{"formula": "LaPdSb (lanthanum palladium antimonide)", "sg": "P6₃mc", "xc": "r²SCAN+rVV10", "net moment [μB/atom]": 0.0}
{"formula": "CuZnTe₂ (copper zinc telluride)", "sg": "I4̄2d", "xc": "PBE", "net moment [μB/atom]": 0.0}
{"formula": "intermetallic LaThAl₃", "sg": "Cmcm", "xc": "r2SCAN", "remark": "the magnetic order is undecided", "net moment [μB/atom]": 0.1}
{"formula": "Th2Ir", "sg": "P6/mmm", "xc": "r²SCAN+rVV10", "net moment [μB/atom]": 0.0}
{"formula": "Zn3(BO3)(PO4)", "sg": "P-6", "xc": "r2SCAN", "net moment [μB/atom]": 0.0}
{"formula": "perovskite YScO₃", "xc": "r2SCAN", "net moment [μB/atom]": 0.0}
{"formula": "PtZnSi", "sg": "P4/nmm", "xc": "r2SCAN", "net moment [μB/atom]": 0.0}
{"formula": "TlCl3", "sg": "Pnnm", "xc": "r²SCAN+rVV10", "net moment [μB/atom]": 0.0}
{"formula": "ZrCoNiSi₂ (zirconium cobalt nickel silicide)", "sg": "P4/nmm", "xc": "r2SCAN", "net moment [μB/atom]": 0.0}
{"formula": "LiCuTa₂O₆ (lithium copper tantalum oxide)", "sg": "R3", "xc": "r2SCAN", "net moment [μB/atom]": 0.0}
{"formula": "TlBO₃", "sg": "C2/c", "xc": "r²SCAN+rVV10", "net moment [μB/atom]": 0.0}
{"formula": "LaIrGa₂Si (lanthanum iridium gallium silicide)", "sg": "I4mm", "xc": "r2SCAN", "net moment [μB/atom]": 0.0}